Compound & System & Theory & Remark & Result \\
\hline
a bilayer of ZrSSe (Se-Zr-S from the bottom) on HfSe2 in AbC BaC stacking & sites lettered from the bottom, anions in capitals, strained to a common lattice & r2SCAN+rVV10 & not checked against measurements & valence band maximum relative to the vacuum above (at Γ) -5.900 eV; share of the valence band maximum on layer 1 from the bottom 99 %; share of the valence band maximum on layer 2 from the bottom 1 %; conduction band minimum relative to the vacuum above (at M) -5.132 eV; share of the conduction band minimum on layer 1 from the bottom 0.00 %; share of the conduction band minimum on layer 2 from the bottom 100 % \\
an SnS-type monolayer of PbSnSe2 (Sn and Se above, Pb and Se below) & relaxed from a polar start & HSE06 on r2SCAN+rVV10 geometries & not checked against measurements & valence band maximum relative to the vacuum above (at 0.83 of the way from Γ to X) -4.866 eV; conduction band minimum relative to the vacuum above (at 0.84 of the way from Γ to Y) -3.298 eV \\
a bilayer of ZrSSe (S-Zr-Se from the bottom) on SnS2 in AbC BcA stacking & sites lettered from the bottom, anions in capitals, strained to a common lattice & DFT-LDA & not checked against measurements & valence band maximum relative to the vacuum above -5.886 eV; conduction band minimum relative to the vacuum above -5.624 eV \\
CuInP$_{2}$S$_{6}$-type AgGaP$_{2}$S$_{6}$ monolayer & initialized with a polar distortion and relaxed & DFT (PBEsol) & not checked against measurements; it has no polar well & valence band maximum relative to the vacuum above -5.743 eV; conduction band minimum relative to the vacuum above -4.354 eV \\
antiparallel-stacked bilayer of ZnCl$_{2}$ in the CdI$_{2}$ structure on GaS, AbbA BaC configuration & stacking written from the bottom layer up, anion sites capitalized, lattice mismatch fully accommodated by strain & DFT-LDA & not checked against measurements & valence band maximum relative to the vacuum above -6.337 eV; conduction band minimum relative to the vacuum above -3.868 eV \\